Computed values

According to PBE, GeMgN4Si2 (space group I-4) has a cell volume per atom of 12 Å3/atom. According to r²SCAN, BaCa (space group Pm-3m) has a cell volume per atom of 55 Å3/atom.